r2SCAN+rVV10 run on SiH2Cl2 adsorbed on a free monolayer of WSe2, coverage 0.66 per nm², intact finished: shortest nonbonded distance from adsorbate Si to surface Se = 3.74 Å, largest change in Si-Cl bond length on adsorption = 0.002 Å, largest change in Si-H bond length on adsorption = -0.001 Å